DFT results

Formula, Symmetry, Case, Theory, Remark, Result
m-zirconium oxide, -, "Y–Ta complex (Y_Zr–Ta_Zr), charge -1, spin 1/2, about C1 symmetry, nucleus: Zr with 7 O at 2.07 to 2.26 Å, 3.46 Å from the atom with the most spin", DFT-HSE06, not checked against measurements, ⁹¹Zr nuclear quadrupole coupling constant (NQCC) -20.3 MHz; asymmetry parameter η 0.13
w-aluminum nitride, -, "Sc–Hf complex (Sc_Al–Hf_Al), charge +1, atom: Sc with 5 N at 2.02 to 2.81 Å, part of the defect", DFT-r2SCAN, -, ground-state Bader charge of Sc 1.84 e
O vacancy near the a-Al2O3/SnO(001) interface, -, "0.8 Å from interface 2 in a-Al2O3, coordinated by 2 Al", HSE06+D3(BJ), one site in one model, total spin moment in charge state +2 0.00 μ_B; R_min(Al-Al) across the vacancy (charge +2) 4.18 Å
RuSi, Pm-3m, Ti on Ru's site, DFT-r2SCAN, not checked against measurements, solution energy of Ti relative to bulk Ti and bulk Ru 1.39 eV
dititanium nitride (Ti2N), #136, "V_N–S complex, S coordinated by 6 Ti", DFT-r2SCAN, -, d_min(S-Ti) 2.23 Å; off-center displacement of S from the vacancy at the nearest ideal N site 0.00 Å
palladium silicide (Pd2Si), #189, "interstitial B, alternative low-energy site, B coordinated by 6 Pd and 2 Si, host Si displaced off lattice sites, 1.06 Å from the nearest ideal Si site", DFT-r2SCAN, "rough, from a coarse k-mesh", defect relaxation volume 7.5 Å³
beta-silicon nitride, -, "Hf–Ge complex (Hf_Si–Ge_Si), total spin moment of 1 μB in the -1 charge state and 0 μB in the -2 charge state, with a metastable structure in the -2 charge state", DFT-HSE06, one charge is never the lowest (negative U), (-1/-2) thermodynamic transition level above the valence band edge 5.06 eV; (-1/-2) thermodynamic transition level below the conduction band edge 0.71 eV
gas-phase dissociative ionization e⁻ + P(SiMe3)Cl2 → P(SiMe3)Cl + Cl⁺ + 2 e⁻, -, -, r2SCAN-D4//ωB97X-D3(BJ), not checked against measurements, reaction threshold energy from thermochemistry at 0 K 16.37 eV